Computed values

With scalar-relativistic Hartree-Fock, we obtain for the sodium–copper neutral-atom pair in isolation (lowest electronic state found, unrestricted calculation) (remark: unlike r2SCAN's) a number of spin-up minus spin-down electrons with the atoms 0.9 Å apart of 2.